First-principles data

hexagonal La<sub>2</sub>O<sub>3</sub>, point defect Zr<sub>La</sub>, chemical potentials referenced to the elemental phases; r²SCAN with HSE06 band edges (remark: a lower state may be missing; not checked against measurements); formation energy with Fermi level in mid gap: -0.19 eV; most stable charge with Fermi level in mid gap: 1 e
Ir(111) with adsorbed cyclo-CH<sub>2</sub>CH<sub>2</sub>CH<sub>2</sub>CH<sub>2</sub>CH<sub>2</sub>CH<sub>2</sub>; r²SCAN+rVV10//rev-vdW-DF2 (remark: the same calculation in rev-vdW-DF2 missed its lab check on binding energies); harmonic free energy of adsorption at 10 Pa (200 °C): 0.17 eV; harmonic free energy of adsorption at 10 Pa (300 °C): 0.40 eV; harmonic free energy of adsorption at 10 Pa (400 °C): 0.63 eV
perovskite-type SrZrO<sub>3</sub> in which calcium replaces 4 of the strontium atoms in 8 formula units, stress-free crystal modeled by one SQS with Pm symmetry, pseudocubic lattice constants a ≤ b ≤ c; GGA-PBEsol (remark: not checked against measurements; the perovskite cell's tilts and polarity may come from its cation order; the cell is polar, so this may be a frozen ferroelectric's response; includes local shifts around the defects); ionic polarization from formal charges: 1.8 μC/cm²
AlCl3 adsorbed on chlorinated m-HfO2(-111) (2.3 nm⁻² terminal Cl, 6.9 nm⁻² bridging Cl), associative (non-dissociative) adsorption at 0.76 nm⁻²; ωB97M-V//r²SCAN+rVV10 (remark: not checked against measurements; counts from the monomer, though the vapour can be largely dimers); adsorption energy (negative if bound): -1.05 eV
rhombohedral ZnInGaO<sub>4</sub> (space group R3m), point defect Sn<sub>Ga</sub>; HSE; distance from the Sn atom to its nearest neighbour, O (charge +1): 1.98 Å; displacement of the Sn atom from the lattice site (charge +1): 0.01 Å
gas-phase reaction Fe(EtCp)2 → Fe(EtCp) + EtCp; r²SCAN-D4//PBE0-D3(BJ) (remark: not checked against measurements; a ground state's spin is unsure); bond dissociation enthalpy at 298 K: 447.4 kJ/mol
Y-doped wurtzite AlN with Y on 16.7% of cation sites, confined to alternate (0001) planes, Al<sub>40</sub>Y<sub>8</sub>N<sub>48</sub> supercell, cell shape and volume relaxed to zero stress; LDA (remark: the same calculation in r2SCAN+rVV10 missed its lab check); electromechanical coupling kt²: 10.0 %
a shorted capacitor of tetragonal (P4mm) PbTiO3 (001) between SrO-ended SrRuO3(001) electrodes, 17 cation planes thick, ending in TiO2, cubic perovskite SrRuO3 strained to fit the film, abrupt single-domain model, with Sn in place of all the outermost cations at its top interface; spin-polarized r²SCAN+rVV10 on geometries relaxed without spin (remark: not checked against measurements); energy difference between the polarities (polarized up minus down): 0.39 J/m²
gas-phase dissociation GaMePh⁻ → GaMe + Ph⁻; ωB97M-V//ωB97X-D3(BJ) (remark: not checked against measurements); dissociation energy at 0 K: 1.98 eV
GaN (space group P6<sub>3</sub>mc), ordered substitutional alloy with Sc occupying 1/6 of the Ga sites, B4 parent lattice, cell formula Ga<sub>5</sub>ScN<sub>6</sub>, cell symmetry P31m, total charge 0, tensile axis [0001], uniaxial stress conditions; r²SCAN; transverse strain (along [2-1-10], at 1% tensile strain): -0.2 %; transverse strain (along [2-1-10], at 2.5% tensile strain): -0.6 %; transverse strain (along [2-1-10], at 5% tensile strain): -1.1 %; transverse strain (along [2-1-10], at 7.5% tensile strain): -1.5 %; transverse strain (along [2-1-10], at 10% tensile strain): -1.8 %; transverse strain (along [2-1-10], at 12.5% tensile strain): -2.0 %
cyclo[CH(SiCl3)CHCHCHCH] adsorbed on Ni/Si-terminated NiSi(111); rev-vdW-DF2; shortest bond from adsorbate C to surface Si: 1.91 Å; shortest bond from adsorbate C to surface Ni: 2.15 Å; Cl-Si bond length within the adsorbate: 2.06 Å; Si-C bond length within the adsorbate: 1.87 Å; longest C-C bond length within the adsorbate: 1.54 Å
gaseous InMe2(thf), name: dimethyl(tetrahydrofuran)indium; ωB97M-V//ωB97X-D3(BJ) (remark: not checked against measurements); adiabatic ionization energy: 4.82 eV
cubic SiC (space group F-43m), pure-edge Lomer dislocation with b = a/2⟨110⟩, Burgers vector 1/2⟨110⟩, line along ⟨110⟩, glide plane (001), core structure: 5/7 ring, dipole array with cores 15 Å apart; r²SCAN (remark: not checked against measurements; the crystal between the cell's cores is strongly sheared); smallest bond angle (at the Si core): 97 degrees; largest bond angle (at the Si core): 129 degrees; lowest change in an atom's Voronoi volume from the bulk (at the Si core): -11.1 %; highest change in an atom's Voronoi volume from the bulk (at the Si core): 32.7 %
cyclopentadienyl (Cp) adlayer on Mo(321), lateral cell area: 1.11 nm²; r²SCAN+rVV10//rev-vdW-DF2 (remark: not checked against measurements); mean formation energy per adsorbate (0.9 per nm², against CH4(g) and H2(g)): 3.54 eV; mean formation energy per adsorbate (1.8 per nm², against CH4(g) and H2(g)): 3.61 eV; mean formation energy per adsorbate (2.7 per nm², against CH4(g) and H2(g)): 3.82 eV; mean formation energy per adsorbate (3.6 per nm², against CH4(g) and H2(g)): 4.33 eV
neutral Ge–O bond hydrolysis in Ge(OH)F<sub>2</sub>–OGe(OH)<sub>3</sub> (GeO<sub>2</sub> cluster model) in water, associative route in pure H₂O, 3 explicit waters in addition to the reactants; LC-ωPBE-D3(BJ)/SMD//B3LYP-D4 (remark: this method missed its lab check); Gibbs energy barrier at 25 °C (largest rise from the reactants or any minimum reached first, even off the path): 24.1 kJ/mol; log10 of the Eyring rate per bond in s⁻¹ (25 °C, in pure water): 8.6
H-covered Si(111) surface, apart from the reacting sites, reaction Br* + H* → HBr(g) (recombinative desorption) at two neighbouring top atoms (Si-Br and Ge-H), lateral cell area of 1.15 nm²; RPBE//r²SCAN+rVV10 (remark: r2SCAN+rVV10 missed its lab check on barriers; a state with two lone dangling bonds may have a lower, spin-polarized form; the saddle may be that of another motion); activation barrier: 2.40 eV; reverse barrier (from the adsorbed products): 0.04 eV; overall barrier (largest rise from any state to a later one, desorption included): 2.50 eV
the gas-phase reaction Zn(NiPr2)2 → Zn(NiPr2) + NiPr2; r²SCAN-D4//PBE0-D3(BJ) (remark: not checked against measurements); bond dissociation enthalpy at 298 K: 286.7 kJ/mol
Y- and Ta-codoped o-HfO<sub>2</sub> (Pca2₁), Y at 3.12% and Ta at 3.12% of the cation sublattice, cell and ions relaxed to zero stress, single Hf<sub>30</sub>YTaO<sub>64</sub> SQS cell, single-domain state, 1 along the long axis, 3 along P measured from the fluorite phase; HSE (remark: not checked against measurements); elastic constant C44: 98 GPa; elastic constant C55: 90 GPa; elastic constant C66: 134 GPa
gaseous HfF2(NMe2)2⁺, doublet, cation of: bis(dimethylamido)difluorohafnium; ωB97X-D3(BJ); Hf-F distance (center to ligand): 1.903 Å; shortest Hf-N distance (center to ligand): 1.984 Å; longest Hf-N distance (center to ligand): 2.174 Å; F-Hf-F angle: 124 degrees; smallest F-Hf-N angle: 105 degrees; largest F-Hf-N angle: 112 degrees
gas-phase reaction Te(NiPr2)2 → Te(NHiPr)(NiPr2) + propene; transition-state theory on PBE0-D3(BJ) (remark: not checked against measurements); log10 of the high-pressure rate constant in s⁻¹ (200 °C): -15.1; log10 of the high-pressure rate constant in s⁻¹ (300 °C): -10.1; log10 of the high-pressure rate constant in s⁻¹ (400 °C): -6.6
gas-phase dissociative electron attachment e⁻ + SiH(OMe)3 → SiH(OMe)2 + OCH3⁻; PBE0-D3(BJ)//ωB97X-D3(BJ) (remark: not checked against measurements); thermochemical threshold energy at 0 K: 3.52 eV
the reaction CHNH* → CNH* + H* on Mo/Si-terminated tetragonal MoSi2(110); rev-vdW-DF2 (remark: not checked against measurements); reaction energy (each species adsorbed separately): 0.94 eV
B/P co-doped amorphous silica (3 B and 2 P per 14 Si, Si<sub>28</sub>B<sub>6</sub>P<sub>4</sub>O<sub>75</sub> supercell), reaction B-O + H2 → B-H + H-O of one molecule with one B-O bond, single site picked for low TS energy, d(B–O) = 1.37 Å, attacked B coordination 3 O, leaving O coordination 1 B + 1 Si, ∠B–O–Si = 129°; transition-state theory on r²SCAN+rVV10 (remark: not checked against measurements; the glass is a bond-switching model; the highest of 2 saddles; no tunnelling or back reaction); log10 of the prefactor in s⁻¹ (including the zero-point term, 900 °C): 12.2
the gas-phase reaction B(OMe)3 + H2S → B(OMe)2(SH) + MeOH; transition-state theory on r²SCAN-D4//PBE0-D3(BJ) (remark: not checked against measurements; the barrier from the reactants' complex may be much higher); log10 of the rate per molecule in s⁻¹ under 100 Pa of the co-reactant (200 °C): -9.0; log10 of the rate per molecule in s⁻¹ under 100 Pa of the co-reactant (300 °C): -6.9; log10 of the rate per molecule in s⁻¹ under 100 Pa of the co-reactant (400 °C): -5.4
hexagonal Hf (space group P6<sub>3</sub>/mmc), coherent (10-12) twin boundary; RPBE on r²SCAN geometries (remark: not checked against measurements); fault energy: 402 mJ/m²
stack of SiO2 on diamond(111), int. 2; r²SCAN (remark: one small model of the interface; the same calculation in HSE06 missed its lab check); valence band offset (VBM of diamond less that of amorphous SiO2): 3.08 eV; conduction band offset (CBM of amorphous SiO2 less that of diamond): -1.07 eV
gas-phase dissociative ionization e⁻ + Co(allyl)(CO)3 → Co(CO)3⁺ + allyl + 2 e⁻; B2GP-PLYP-D3(BJ)//ωB97X-D3(BJ) (remark: not checked against measurements; the double hybrid and the other functionals disagree); thermochemical threshold energy at 0 K: 11.19 eV
interstitial O atom in the vicinity of the SiO<sub>2</sub>/Si<sub>3</sub>N<sub>4</sub> interface, 3.2 Å into the amorphous Si3N4 from interface 1, bonded to 2 Si at charge 0, bonded to 2 Si at charge -2, Fermi level at the VBM of amorphous Si3N4, against O2 molecules; HISS (remark: one site in one model; probably a metastable form; not converged with the cell's size; not checked against measurements); formation energy (charge -2): 2.15 eV
antipolar orthorhombic (Pbca) Hf0.5Zr0.5O2 with Ga on 3.12% of the cation sites and Ta on 3.12% of the cation sites, stress-free, one quasi-random Hf15Zr15GaTaO64 cell; GGA-PBEsol (remark: not checked against measurements); calculated band gap (counting any defect levels): 3.64 eV
HfSiO<sub>4</sub> in the amorphous state, one N2 molecule, energetically preferred site in one glass model, centered 2.74 Å from the nearest atom of the unperturbed network, closest approach N–O at 2.69 Å, guest at rest; r²SCAN+rVV10 (remark: a learned potential made the glass); harmonic wavenumber of the guest with the glass held still (highest mode): 2490 cm-1; harmonic wavenumber of the guest with the glass held still (2nd highest mode): 190 cm-1; harmonic wavenumber of the guest with the glass held still (3rd highest mode): 170 cm-1; harmonic wavenumber of the guest with the glass held still (4th highest mode): 170 cm-1; harmonic wavenumber of the guest with the glass held still (5th highest mode): 120 cm-1; harmonic wavenumber of the guest with the glass held still (6th highest mode): 90 cm-1
Si(100)(2×1)-Cl, one Cl atop each dimer atom, etch step H(g) → H (on its neighbour Si), with the surface's Si-Si parted (the first reaction of H• near the Si-Si back bond of (*Si)2(*SiCl)SiCl), A = 1.18 nm² per surface cell; transition-state theory on HSE06-D3(BJ)//r²SCAN+rVV10 (remark: this method missed its lab check on barriers; a lower path may exist; another bond may react more easily; semilocal DFT tends to lower or remove radicals' barriers; the saddle may be that of another motion); log10 of the rate of crossing the barrier in s⁻¹ (from the gas at 1 Torr, per free site, 25 °C): 4.4; log10 of the rate of crossing the barrier in s⁻¹ (from the gas at 1 Torr, per free site, 250 °C): 4.8; log10 of the rate of crossing the barrier in s⁻¹ (from the gas at 1 Torr, per free site, 600 °C): 5.0
orthorhombic WO<sub>2</sub>F<sub>2</sub> (space group Cmcm); r²SCAN+rVV10//rev-vdW-DF2 (remark: not checked against measurements; has imaginary modes); harmonic enthalpy of formation at 298 K (from solid W and O2 gas at 1 bar and F2 gas at 1 bar): -2.621 eV/atom